Calculated properties

1. Dion–Jacobson Ta₃Ba₂CsO₁₀, substitutional N impurity at the O site, site 2e at 0 0.5 0.5, in the growth that favours it most: r2SCAN with HSE06 band edges (remark: further charges may be stable) defect formation energy with EF halfway between the VBM and CBM 2.02 eV
2. TiCa₄N₄ [P1̄, no. 2], substitutional La impurity at the Ca site, site 2i at 0.26 0.77 0.52, in the growth that favours it most: r2SCAN with HSE06 band edges defect formation energy with EF halfway between the VBM and CBM -0.65 eV
3. Cd3SiO5 [P4/nmm], Dy on Cd's site, site 4d at 0 0 0, in the growth that favours it most: r2SCAN with HSE06 band edges (remark: further charges may be stable) defect formation energy with EF halfway between the VBM and CBM -0.93 eV
4. lithium niobite [P6₃/mmc, no. 194], substitutional N impurity at the O site, in the growth that favours it most: r2SCAN with HSE06 band edges (remark: further charges may be stable) defect formation energy with EF halfway between the VBM and CBM -0.06 eV